{"formula": "an extra C atom in amorphous Ti35Si22N43", "case": "in one cell, at the highest saddle of the easiest endless path, with nearby atoms Si 1.79, Si 1.94, Ti 1.94 Å away", "xc": "DFT-r2SCAN", "remark": "a learned potential made the glass", "ω_im of C in the fixed host, lowest of three modes [cm-1]": 79, "frequency of the second-lowest of the three carbon vibrational modes with the host held fixed [cm-1]": 492, "highest of the three normal-mode frequencies of carbon in a rigid host [cm-1]": 905}